First-principles data

Ti4ZnGa3 in No. 69 by r²SCAN -> incompressibility 127 GPa
BaMgAg2Zn2 in No. 164 by r²SCAN -> plasma energy ħω_p 5.20 eV, root-mean-square Fermi velocity 7.14 ×10⁵ m/s, product of resistivity and mean free path 14.2 ×10⁻¹⁶ Ω m², lowest Drude plasma frequency 2.63 eV, plasma frequency along the direction where it is highest 6.09 eV, product of resistivity and electron mean free path along the most favourable axis 11.0 ×10⁻¹⁶ Ω m²
Ba3Al2Bi4 in No. 15 by r²SCAN+rVV10 -> hole eff. mass (c direction) 0.12 m0, m_h* (∥ a) 0.71 m0, effective mass of holes in the b direction 0.82 m0
Ni8RuS8 in No. 225 by r²SCAN -> volume-normalized absorption cross section of a small nanosphere in water (400–700 nm) 19 μm²/μm³, volume-normalized absorption cross section of a small nanosphere in water (700–1350 nm) 6.5 μm²/μm³